{"formula": "20 µm thick 2H-Al₃GaN₄ layer with a doping concentration of 4 × 10¹⁵ cm⁻³", "xc": "Band-to-band tunnelling model with HSE06 gap and PBE momentum matrix elements", "log10 of the tunnelling current at breakdown [A/cm²]": -14.7}
{"formula": "20 µm of 4H-BP, doped to 2e15 cm⁻³", "xc": "Quantum ESPRESSO (PBE)", "remark": "an upper limit", "log10 of the tunnelling current at breakdown [A/cm²]": -20}
{"formula": "1.05 µm of GeSi, doped to 1e15 cm⁻³", "xc": "band-to-band tunnelling in the simulated diode, from HSE06-matched PBE bands", "remark": "an upper limit", "log10 of the tunnelling current at breakdown [A/cm²]": -20}
{"formula": "2e15 cm-3 doped 3C-BN of thickness 10 µm", "xc": "Band-to-band tunnelling model with HSE06 gap and PBE momentum matrix elements", "remark": "an upper limit", "log10 of the tunnelling current at breakdown [A/cm²]": -20}
{"formula": "3C-C (thickness 10 µm, doping 8e15 cm⁻³)", "xc": "VASP (PBE)", "remark": "an upper limit", "log10 of the tunnelling current at breakdown [A/cm²]": -20}
{"formula": "0.6 µm of Al3InAs4, doped to 2e15 cm⁻³", "xc": "VASP (mBJ)", "remark": "an upper limit", "log10 of the tunnelling current at breakdown [A/cm²]": -20}